First-principles data

CaNiC in P4$_2$/mmc was studied in DFT (r2SCAN), where its net magnetization equals 0.00 Bohr magnetons per atom. Within DFT (r2SCAN), BaSrTi2O6 in P4/mmm is found to have a net magnetization of 0.00 Bohr magnetons per atom. CeN in P63mc was studied in DFT (r2SCAN) (remark: the magnetic order is undecided), where its net magnetization equals 0.50 Bohr magnetons per atom. AgZnSe$_2$ in P$\bar{4}$m2 was studied in DFT (r2SCAN), where its net magnetization equals 0.00 Bohr magnetons per atom. Within r²SCAN+rVV10, Ag3CuI4 in P-43m is found to have a net magnetization of 0.00 Bohr magnetons per atom. Within r²SCAN+rVV10, Sc$_3$SiB$_5$ in P$\bar{6}$2m is found to have a net magnetization of 0.00 Bohr magnetons per atom. Within DFT (r2SCAN), InS in P63/mmc is found to have a net magnetization of 0.00 Bohr magnetons per atom. Within DFT (r2SCAN), KNaLiP7 in P-1 is found to have a net magnetization of 0.00 Bohr magnetons per atom. Within DFT (r2SCAN), HfTi$_2$AlB$_8$ in P6/mmm is found to have a net magnetization of 0.00 Bohr magnetons per atom. MgBe$_5$N$_4$ in P2/m was studied in hybrid DFT (HSE06), where its net magnetization equals 0.00 Bohr magnetons per atom. Sr$_2$AuSi$_3$ in Fddd was studied in DFT (r2SCAN), where its net magnetization equals 0.00 Bohr magnetons per atom. TlP in P2$_1$2$_1$2$_1$ was studied in DFT (r2SCAN), where its net magnetization equals 0.00 Bohr magnetons per atom.